Simulation summary

We ran at 10600 nm, r²SCAN carried to HSE06's gap by Miller's rule on rhombohedral Ga4CdAs4S (R3m) (wavelength: 10600) and found that its largest phase-matched effective d at 10600 nm is 67.37 pm/V, its phase-matched d²/n³ at 10600 nm is 159.56 pm²/V², its powder's d at 10600 nm is 55.29 pm/V and its largest d for like polarisations at 10600 nm is 77.52 pm/V.
We ran at 10600 nm, r²SCAN carried to HSE06's gap by Miller's rule on chalcopyrite InGaP2 (I-42d) (wavelength: 10600) and found that its largest phase-matched effective d at 10600 nm is 0.00 pm/V, its phase-matched d²/n³ at 10600 nm is 0.00 pm²/V², its powder's d at 10600 nm is 36.44 pm/V and its largest d for like polarisations at 10600 nm is 49.79 pm/V.